DFT results

According to r²SCAN, titanium molybdenum gallium carbide (TiMoGaC) (P-3m1) has a bulk modulus of 178 GPa.
According to r²SCAN, yttrium iridium phosphide (YIr2P2) (P4/nmm) has a bulk modulus of 202 GPa.
At the r²SCAN level, the Zr-Pd-Au compound ZrPdAu2 (Pmmn) shows a bulk modulus of 164 GPa.
At the r²SCAN level, Ca4GeP4 (P42/nmc) shows a bulk modulus of 58 GPa.